First-principles data

Formula, System, Method, Remark, Result
amorphous Si3N4 with 4.3 NH2 and 4.3 NH per nm², "reaction N-H* + HfCp2Cl2 → N-Hf(C5H5)Cl2* + CpH (HfCp2Cl2 = dichlorobis(cyclopentadienyl)hafnium), 1.16 nm² cell", r2SCAN+rVV10, one patch of a glass that a learned potential made; the slab has a lower form, dTS(H–C) of the bond formed in the reaction 1.30 Å; dTS(Hf–N) of the bond formed in the reaction 2.18 Å; dTS(N–H) of the bond cleaved in the reaction 1.47 Å; lower bound on the saddle-point imaginary frequency 879 1/cm
α-cristobalite SiO2(101) with 4.9 single silanols per nm², "reaction O-H* + SiMe3(NHSiMe3) → O-SiMe2(NHSiMe3)* + CH4 (first ligand exchange), 1.63 nm² cell", r2SCAN+rVV10, -, TS bond length of the new H-C bond 1.24 Å; TS bond length of the new Si-O bond 2.23 Å; TS bond length of the scissile O-H bond 1.41 Å; TS bond length of the scissile Si-C bond 2.20 Å; lower limit on νi of the TS imaginary mode 565 1/cm